Simulation summary

cubic AlB3As4 (No. 215)
functional: LDA
direction-averaged hole mass m_h (harmonic mean): 0.226 m_e

antiperovskite MgCNi3
functional: AM05
density of states within about 0.2 eV of the Fermi energy: 0.883 states/eV per atom